BCa2ClN2 (space group No. 62), (001) surface, 13.4-Å-thick slab
functional: DFT-r2SCAN
electron affinity: 2.46 eV

scheelite-type calcium molybdate, (101) surface, 14.2-Å-thick slab
functional: DFT-PBEsol
electron affinity: 2.66 eV

ErKTe2 (space group No. 166), (11-20) surface, 4.4-Å-thick slab
functional: DFT-HSE06
electron affinity: 2.66 eV

La2NiO6Ti (space group No. 148), (11-20) surface, 8.3-Å-thick slab
functional: DFT-HSE06
remark: not the ground state
electron affinity: 2.52 eV

CuC2NH2Br, 2D slab
functional: r2SCAN+D3(BJ)-ATM
electron affinity: 3.68 eV

As3Ga5PSb (space group No. 8), (010) surface, 8.1-Å-thick slab
functional: DFT-HSE06
electron affinity: 3.78 eV

AsO3Sb, neutral Sb vacancy defect in a sheet, supercell size: 30 atoms
functional: DFT-PBEsol
remark: doubtful
electron affinity: 5.95 eV

ordered Hf0.2Zr0.8Se2 (space group No. 12), 2D slab, 1-layer
functional: r2SCAN+D3(BJ)
electron affinity: 5.10 eV

Li6S2Se (space group No. 139), (101) surface, 11.9-Å-thick slab
functional: DFT-HSE06
electron affinity: 1.36 eV

HfO5Y2 (space group No. 63), (001) surface, 16.1-Å-thick slab
functional: DFT-PBEsol
electron affinity: 1.22 eV

RaTe (space group Fm-3m), (001) surface, 10.7 Å film
functional: SCAN+rVV10
electron affinity: 2.22 eV

AgBSe2, Ga substituting for B in a sheet, 1 in 8
functional: DFT (LDA)
remark: doubtful
electron affinity: 4.02 eV

NiF3 (space group R-3), (11-20) surface, 9.6 Å film
functional: DFT-r2SCAN
electron affinity: 8.66 eV

Ge8S3Se3Te2 (space group No. 8), 2D slab, 2-layer stack
functional: DFT (LDA)
remark: doubtful
electron affinity: 3.89 eV

CsBr2 (space group I4/mmm), (110) surface, 13.8 Å film
functional: DFT-PBEsol
electron affinity: 3.56 eV

CaRu2O6 (space group P-31m), (11-20) surface, 10.4 Å film
functional: r2SCAN+D3(BJ)
electron affinity: 5.10 eV